Relaxed structures from a DFT study of interstitial Al in Zn4SeS3 (P-43m)

They can include metastable forms and reference structures, such as a clean host or a free molecule. Learned potentials proposed many of the starting structures, and made any amorphous part.

A periodic cell (AlS18Se6Zn24, charge +2, net moment 1 μB), relaxed in DD-RSH-CAM:
49
Lattice="-5.4591 -5.4591 5.4591 -5.4591 5.4591 5.4591 -5.4591 0 -10.9182" pbc="T T T"
S -8.189 -0.052 -8.168
Zn -6.858 1.371 -6.892
Zn -9.475 -1.48 -6.838
Se -5.44 -0.054 -5.468
S -8.188 2.646 -5.456
S -8.147 -2.821 -5.443
Se -10.856 5.346 -5.392
Zn -12.275 -1.464 -4.067
Zn -6.864 -1.48 -4.059
Zn -9.495 1.273 -4.095
Zn -9.495 -4.11 -4.037
Zn -12.335 4.009 -4.039
Zn -4.134 1.378 -3.833
S -10.979 2.545 -2.785
S -10.888 -2.794 -2.728
S -13.62 -0.134 -2.702
S -8.164 -0.09 -2.724
S -2.641 -0.078 -2.654
S -5.493 2.703 -2.625
Zn -9.643 3.75 -1.462
Zn -9.504 -1.485 -1.403
Zn -6.817 1.233 -1.379
Zn -12.326 1.257 -1.36
Zn -3.98 -1.479 -1.307
Zn -8.351 -5.289 -0.282
S -8.141 -2.852 0.001
Se -10.887 -0.108 0.027
Se -5.43 -0.115 0.035
S -8.133 2.611 0.031
Al -6.911 4.078 1.331
Zn -12.305 -1.506 1.386
Zn -9.457 1.224 1.415
Zn -4.064 1.332 1.414
Zn -6.787 -1.52 1.46
S -5.562 2.75 2.635
S -10.743 2.758 2.633
S -5.402 -2.836 2.77
S -13.599 -0.066 2.783
S -8.142 -0.122 2.751
Zn -12.007 1.474 3.944
Zn -9.42 -1.51 4.102
Zn -6.841 1.329 4.054
Zn -4.069 3.974 4.06
Zn -6.739 -4.122 4.166
Se -5.442 -0.081 5.422
S -8.15 -2.839 5.498
Se -10.822 -0.064 5.49
S -8.15 2.623 5.487
Zn -9.42 1.332 6.951

A periodic cell (AlS18Se6Zn24, charge +1), relaxed in DD-RSH-CAM with forces of up to 0.10 eV/Å left:
49
Lattice="-5.4591 -5.4591 5.4591 -5.4591 5.4591 5.4591 -5.4591 0 -10.9182" pbc="T T T"
Zn -6.882 1.374 -6.893
Zn -9.485 -1.47 -6.846
S -8.154 -2.812 -5.455
Se -5.489 -0.045 -5.484
S -8.226 2.656 -5.478
Se -10.831 5.351 -5.377
Zn -6.85 -1.489 -4.07
Zn -12.268 -1.448 -4.059
Zn -9.511 1.286 -4.093
Zn -9.469 -4.112 -4.023
Zn -12.322 4.033 -4.023
Zn -4.098 1.319 -3.819
S -8.178 -0.106 -2.757
S -10.965 2.572 -2.76
S -10.885 -2.793 -2.726
S -13.603 -0.134 -2.674
S -5.484 2.68 -2.64
S -2.645 -0.056 -2.528
Zn -9.497 -1.478 -1.393
Zn -6.806 1.186 -1.404
Zn -9.591 3.727 -1.39
Zn -3.97 -1.502 -1.286
Zn -12.311 1.269 -1.349
Zn -8.358 -5.291 -0.273
S -8.137 -2.826 -0.011
Se -10.912 -0.131 0.036
Se -5.417 -0.129 0.038
S -8.138 2.465 0.015
Al -7.065 4.219 1.191
Zn -12.332 -1.524 1.395
Zn -6.791 -1.528 1.443
Zn -9.465 1.18 1.428
Zn -4.117 1.378 1.417
S -10.74 2.742 2.641
S -5.634 2.825 2.559
S -2.761 -0.031 2.733
S -5.397 -2.843 2.768
S -13.587 -0.06 2.762
S -8.12 -0.138 2.76
Zn -11.971 1.425 3.985
Zn -6.826 1.371 4.008
Zn -4.123 3.964 4.013
Zn -9.401 -1.532 4.096
Zn -6.727 -4.115 4.202
Se -5.453 -0.06 5.408
S -8.139 -2.833 5.526
Se -10.702 -0.056 5.489
S -8.107 2.629 5.506
Zn -9.379 1.334 6.957

A periodic cell (AlS18Se6Zn24, net moment 1 μB), relaxed in DD-RSH-CAM with forces of up to 0.13 eV/Å left:
49
Lattice="-5.4591 -5.4591 5.4591 -5.4591 5.4591 5.4591 -5.4591 0 -10.9182" pbc="T T T"
Zn -9.527 -1.51 -6.847
Zn -7.004 1.243 -6.818
S -8.221 2.858 -5.677
S -8.221 -2.965 -5.575
Se -10.846 -0.091 -5.378
Se -5.499 -0.074 -5.434
Zn -6.641 -1.864 -4.276
Zn -9.743 1.755 -4.282
Zn -9.526 -4.19 -4.06
Zn -12.28 -1.522 -4.016
Zn -4.125 1.264 -3.942
S -7.874 1.3 -3.043
S -11.027 -2.989 -2.721
Al -8.211 -0.777 -2.698
S -11.06 2.803 -2.714
S -2.748 -0.06 -2.635
Zn -12.285 1.243 -1.491
Zn -4.078 -1.506 -1.418
Zn -9.538 4.016 -1.392
Zn -9.763 -1.826 -1.151
Zn -6.634 1.753 -1.173
Se -5.537 -0.095 -0.074
Se -10.93 -0.077 0.02
S -8.181 -2.973 0.116
S -8.228 2.783 0.13
Zn -12.329 -1.521 1.41
Zn -6.868 -1.522 1.383
Zn -1.505 -1.385 1.374
Zn -9.406 1.217 1.391
Zn -4.13 1.323 1.355
Zn -6.875 4.075 1.485
S -5.471 -2.803 2.737
S -13.647 -0.105 2.726
S -2.858 -0.073 2.713
S -5.471 2.674 2.704
S -10.704 -2.591 2.768
S -8.032 -0.053 2.753
S -10.801 2.484 2.752
Zn -6.871 -4.095 4.089
Zn -9.361 -1.336 4.137
Zn -12.323 1.274 4.063
Zn -6.772 1.346 4.109
S -8.183 2.667 5.433
Se -5.488 5.382 5.434
S -8.178 -2.798 5.504
Se -10.909 -0.07 5.495
Zn -9.533 1.39 6.823
S -8.172 -0.031 8.053
Zn -9.561 -1.328 9.353

A periodic cell (AlS18Se6Zn24, charge -1), relaxed in DD-RSH-CAM:
49
Lattice="-5.4591 -5.4591 5.4591 -5.4591 5.4591 5.4591 -5.4591 0 -10.9182" pbc="T T T"
S -8.131 -0.302 -8.194
Zn -7.184 1.458 -6.879
Se -5.651 0.077 -5.476
S -8.276 -2.717 -5.365
Se -10.996 -0.181 -5.245
S -8.158 2.767 -5.131
Zn -4.238 1.444 -4.07
Zn -9.669 -4.038 -4.023
Zn -6.935 -1.351 -4.022
Zn -9.577 1.319 -3.986
S -2.912 0.028 -2.813
S -5.522 -2.669 -2.73
S -10.879 2.742 -2.705
S -11.035 -2.774 -2.632
S -8.256 -0.044 -2.618
S -13.571 0.282 -2.648
S -5.555 2.713 -2.624
Zn -6.916 -3.949 -1.377
Zn -4.128 -1.37 -1.387
Zn -9.644 4.185 -1.375
Zn -9.651 -1.415 -1.337
Zn -6.998 1.439 -1.329
Zn -12.267 1.576 -1.279
Zn -14.613 -1.092 -1.061
Se -0.097 -0.034 -0.031
S -8.376 2.784 -0.045
S -8.282 -2.705 0.053
Se -10.987 0.027 0.089
Se -5.566 0.034 0.059
Zn -3.701 1.063 1.135
Zn -6.962 4.152 1.276
Zn -6.97 -1.377 1.467
Zn -9.548 1.432 1.46
Zn -12.324 -1.304 1.62
S -5.509 -2.699 2.702
Al -5.811 2.673 2.731
S -3.609 2.738 2.75
S -8.336 -0.063 2.78
S -13.74 0.11 2.798
Zn -6.865 -4.154 3.841
Zn -9.608 -1.452 4.124
Zn -4.163 -1.427 4.12
Zn -6.889 1.18 4.211
S -8.103 -2.818 5.233
Se -10.96 0.096 5.409
S -8.298 2.693 5.433
Zn -6.843 3.845 6.792
Zn -9.577 1.436 6.882
Zn -7.131 -1.522 7.013

A periodic cell (AlS18Se6Zn24, charge -2, net moment 1 μB), relaxed in DD-RSH-CAM with forces of up to 0.10 eV/Å left:
49
Lattice="-5.4591 -5.4591 5.4591 -5.4591 5.4591 5.4591 -5.4591 0 -10.9182" pbc="T T T"
S -8.141 -0.12 -8.197
Zn -9.113 2.922 -7.246
Zn -6.726 1.26 -6.885
Zn -9.546 -1.305 -6.731
S -8.126 -2.611 -5.381
Se -5.314 -0.095 -5.438
Se -11.108 -0.251 -5.212
S -8.065 2.183 -5.238
Zn -12.218 4.025 -4.106
Zn -9.443 -3.974 -3.966
Zn -6.804 -1.32 -3.976
Zn -9.6 1.116 -3.947
Zn -12.906 -1.672 -3.443
S -13.398 0.741 -2.876
S -2.696 0.065 -2.766
S -10.661 2.881 -2.799
S -10.835 -2.708 -2.604
S -8.131 -0.068 -2.56
Zn -4.014 -1.316 -1.463
Zn -6.756 1.46 -1.436
Zn -9.283 4.107 -1.386
Zn -6.768 -4.023 -1.301
Zn -9.475 -1.429 -1.259
Zn -12.024 1.748 -1.298
Al -14.412 -0.235 -1.093
Se -5.407 0.007 -0.025
Se -10.814 0.108 0.022
S -8.065 2.745 0.038
S -8.128 -2.74 0.1
Zn -12.939 -0.975 0.738
Zn -6.878 -1.278 1.412
Zn -3.963 1.39 1.393
Zn -9.429 1.457 1.44
Zn -9.585 -3.992 1.451
Zn -6.777 4.049 1.508
S -11.051 -2.639 2.591
S -5.702 2.372 2.701
S -5.487 -2.574 2.75
S -8.278 -0.041 2.781
S -13.522 0.104 2.787
S -10.865 2.746 2.766
Zn -6.965 -3.878 4
Zn -9.698 -1.449 3.986
Zn -6.914 1.163 4.242
S -8.127 2.834 5.347
S -8.311 -2.651 5.381
Se -5.601 -5.154 5.509
Se -10.851 0.027 5.579
Zn -9.573 1.711 6.773

A periodic cell (AlS18Se6Zn24, charge -3), relaxed in DD-RSH-CAM with forces of up to 0.13 eV/Å left:
49
Lattice="-5.4591 -5.4591 5.4591 -5.4591 5.4591 5.4591 -5.4591 0 -10.9182" pbc="T T T"
S -8.143 -0.202 -8.146
Zn -6.717 1.282 -6.963
Zn -9.583 -1.322 -6.69
S -8.067 -2.552 -5.379
Se -5.318 -0.066 -5.444
S -8.011 2.246 -5.304
Se -11.104 -0.226 -5.169
Zn -9.193 -4.203 -4.121
Zn -12.225 4.03 -4.128
Zn -9.523 1.164 -4.001
Zn -6.783 -1.279 -3.942
Zn -12.851 -1.839 -3.43
S -2.707 0.006 -2.814
S -10.635 2.9 -2.846
S -10.691 -2.809 -2.674
S -5.41 -2.711 -2.67
S -13.429 0.615 -2.723
S -8.129 -0.043 -2.538
Zn -4.007 -1.327 -1.43
Zn -6.709 1.433 -1.398
Zn -9.3 4.101 -1.363
Zn -9.517 -1.437 -1.285
Zn -12.031 1.796 -1.348
Zn -6.743 -3.977 -1.202
Al -14.772 -0.231 -0.983
Se -10.901 0.092 -0.007
Se -5.276 0.079 0.019
S -8.1 2.699 0.028
S -8.119 -2.667 0.134
Zn -13.063 -0.92 0.735
Zn -9.57 -3.98 1.443
Zn -6.805 -1.2 1.398
Zn -9.49 1.43 1.419
Zn -3.699 1.553 1.495
Zn -6.773 3.978 1.499
S -11.083 -2.666 2.563
S -5.763 2.217 2.583
S -5.46 -2.582 2.722
S -8.306 -0.037 2.75
S -13.403 0.052 2.932
Zn -3.829 3.043 3.637
Zn -7.025 -3.862 3.869
Zn -9.78 -1.407 3.926
Zn -6.918 1.133 4.238
S -8.312 -2.567 5.217
S -8.116 2.791 5.359
Se -10.839 0.022 5.633
Se -5.862 -4.927 5.674
Zn -9.481 1.639 6.844

A periodic cell (AlS18Se6Zn24, charge +2, net moment 1 μB), relaxed in DD-RSH-CAM:
49
Lattice="-5.4591 -5.4591 5.4591 -5.4591 5.4591 5.4591 -5.4591 0 -10.9182" pbc="T T T"
Zn -6.912 1.397 -6.881
S -8.202 -2.705 -5.466
Se -5.441 0.049 -5.515
S -8.232 2.72 -5.489
Zn -9.744 -4.04 -4.074
Zn -6.873 -1.17 -4.063
Zn -9.565 1.407 -4.102
S -2.718 0.018 -2.759
S -10.938 2.746 -2.77
S -10.988 -2.683 -2.718
S -5.476 -2.708 -2.742
S -8.238 0.071 -2.708
S -5.455 2.718 -2.721
Zn -12.354 1.393 -1.588
Zn -9.468 -1.462 -1.491
Zn -6.841 1.408 -1.382
Zn -9.587 3.965 -1.351
Zn -3.958 -1.318 -1.343
Zn -6.88 -4.053 -1.208
S -8.236 -2.688 0.027
Se -10.934 0.009 -0.009
Se -5.468 -0.009 -0.016
S -8.162 2.751 -0.002
Zn -9.529 -4.064 1.414
Zn -12.336 -1.568 1.387
Zn -6.845 -1.382 1.399
Zn -1.431 -1.384 1.366
Al -12.333 1.414 1.388
Zn -9.349 1.396 1.409
Zn -4.079 1.414 1.37
Zn -6.836 4.072 1.421
S -5.474 -2.736 2.697
S -13.675 -0.003 2.722
S -2.734 0.015 2.687
S -5.468 2.717 2.718
S -8.165 -0.014 2.753
Zn -4.143 -1.318 3.934
Zn -6.873 -4.034 4.037
Zn -9.511 -1.405 4.049
Zn -4.09 4.052 4.027
Zn -6.84 1.407 4.068
S -8.208 -2.736 5.434
S -8.187 2.718 5.449
Se -5.495 5.441 5.407
Se -10.897 -0.026 5.459
Se -5.467 -0.022 5.452
Zn -6.911 -1.387 6.807
Zn -9.536 1.419 6.832
S -8.239 -0.019 8.149

A periodic cell (AlS18Se6Zn24, charge +3), relaxed in DD-RSH-CAM:
49
Lattice="-5.4591 -5.4591 5.4591 -5.4591 5.4591 5.4591 -5.4591 0 -10.9182" pbc="T T T"
Zn -6.843 -1.391 -9.486
S -8.152 -0.008 -8.152
Zn -9.512 -1.391 -6.862
Zn -6.814 1.399 -6.844
S -8.209 -2.736 -5.486
Se -10.903 -0.019 -5.455
S -8.184 2.691 -5.467
Se -5.455 -0.031 -5.434
Zn -9.529 -4.054 -4.092
Zn -6.925 -1.395 -4.108
Zn -9.535 1.405 -4.079
Zn -12.274 -1.388 -4.026
S -8.225 -0.008 -2.764
S -10.908 -2.751 -2.739
S -5.541 -2.664 -2.697
S -2.774 0.078 -2.693
S -10.929 2.699 -2.742
Zn -6.861 1.397 -1.622
Zn -9.67 4.202 -1.58
Zn -3.973 -1.486 -1.516
Zn -6.921 -4.05 -1.423
Zn -9.541 -1.398 -1.43
Zn -12.349 1.41 -1.413
Zn -14.822 -1.273 -1.269
Se -10.956 -0.015 -0.053
S -8.226 -2.731 -0.025
Se -5.475 0.032 0.008
S -8.131 2.68 0.079
Zn -9.54 -4.048 1.362
Zn -6.856 -1.593 1.385
Zn -12.348 -1.387 1.351
Zn -9.797 1.43 1.397
Al -6.843 1.388 1.371
Zn -3.84 1.393 1.4
Zn -6.873 4.329 1.392
S -10.911 -2.69 2.673
S -13.64 0 2.694
S -8.151 0.102 2.661
S -5.549 2.688 2.658
S -5.451 -2.738 2.754
Zn -6.829 -4.052 4.082
Zn -9.645 -1.536 4.179
Zn -6.885 1.43 4.308
S -8.143 -2.69 5.448
Se -10.889 0.077 5.402
S -8.248 2.794 5.514
Se -5.478 5.435 5.456
Zn -9.527 1.406 6.894
S -8.19 -0.003 8.156

A periodic cell (AlS18Se6Zn24, charge +2, atomic moments summing to 0.6 μB), relaxed in r2SCAN:
49
Lattice="-5.4591 -5.4591 5.4591 -5.4591 5.4591 5.4591 -5.4591 0 -10.9182" pbc="T T T"
S -8.128 0.042 -8.198
Zn -9.486 -1.326 -6.881
Zn -6.841 1.49 -6.917
S -8.154 -2.658 -5.497
Se -10.882 0.029 -5.472
S -8.139 2.777 -5.473
Se -5.47 0.039 -5.437
Zn -2.92 -0.227 -5.16
Zn -9.543 -3.934 -4.159
Zn -12.288 -1.338 -4.077
Zn -9.482 1.437 -4.118
Zn -6.89 -1.388 -4.026
S -10.881 -2.66 -2.751
S -2.723 0.026 -2.755
S -13.615 0.055 -2.757
S -8.151 0.091 -2.753
S -10.939 2.742 -2.827
S -5.553 -2.77 -2.634
Zn -9.611 4.084 -1.619
Zn -9.529 -1.267 -1.477
Zn -4.077 -1.38 -1.385
Zn -14.896 -1.319 -1.389
Zn -12.317 1.454 -1.427
Zn -6.837 1.467 -1.418
Al -6.954 -4.108 -1.301
S -8.165 -2.583 -0.032
Se -10.886 0.096 -0.033
Se -5.414 0.099 -0.037
S -8.188 2.803 0.036
Zn -12.279 -1.32 1.309
Zn -1.384 -1.317 1.337
Zn -9.617 -3.784 1.431
Zn -6.774 -1.268 1.395
Zn -9.537 1.432 1.442
Zn -3.956 1.419 1.37
Zn -6.561 3.986 1.512
S -13.633 0.094 2.633
S -5.426 -2.645 2.692
S -8.139 0.079 2.711
S -10.945 -2.57 2.771
S -5.312 2.686 2.8
Zn -6.788 -3.961 4.029
Zn -9.396 -1.341 4.033
Zn -6.82 1.427 4.089
Se -5.431 -5.399 5.408
S -8.134 -2.68 5.432
S -8.158 2.79 5.421
Se -10.811 0.06 5.46
Zn -9.431 1.519 6.887

A periodic cell (AlS18Se6Zn24, atomic moments summing to 0.5 μB), relaxed in r2SCAN:
49
Lattice="-5.4591 -5.4591 5.4591 -5.4591 5.4591 5.4591 -5.4591 0 -10.9182" pbc="T T T"
S -8.118 -0.146 -8.187
Zn -6.944 1.397 -6.869
Se -5.539 0.016 -5.464
S -8.254 -2.7 -5.436
S -8.118 2.707 -5.313
Zn -9.623 -4.04 -4.088
Zn -9.563 1.372 -4.071
Zn -6.923 -1.382 -4.049
S -10.899 2.751 -2.782
S -11.001 -2.748 -2.723
S -5.529 -2.703 -2.722
S -8.272 -0.032 -2.716
S -2.942 0.099 -2.727
S -13.52 0.21 -2.704
S -5.591 2.716 -2.673
Zn -9.618 4.151 -1.477
Zn -6.903 -4.018 -1.378
Zn -9.61 -1.411 -1.398
Zn -4.188 -1.367 -1.368
Zn -6.988 1.389 -1.388
Zn -12.267 1.561 -1.351
Zn -14.61 -1.181 -1.164
S -8.419 2.709 -0.118
S -8.272 -2.715 0.007
Se -10.988 0.01 -0.001
Se -5.575 0.054 0.077
Zn -3.743 1.159 1.19
Zn -7.282 4.223 1.207
Zn -9.672 -3.97 1.385
Zn -6.978 -1.397 1.444
Zn -9.612 1.393 1.422
Zn -12.335 -1.335 1.491
S -4.129 3.004 2.464
S -5.501 -2.695 2.694
S -13.711 0.079 2.725
Al -6.217 2.69 2.721
S -8.418 -0.127 2.755
Zn -6.829 -4.114 3.903
Zn -4.119 -1.4 4.049
Zn -9.649 -1.526 4.151
Zn -7.199 1.172 4.239
S -8.066 -2.785 5.28
Se -5.499 5.404 5.392
Se -11.016 -0.011 5.481
Se -5.514 -0.039 5.475
S -8.377 2.723 5.519
Zn -6.873 3.946 6.793
Zn -6.952 -1.423 6.877
Zn -9.612 1.355 6.93
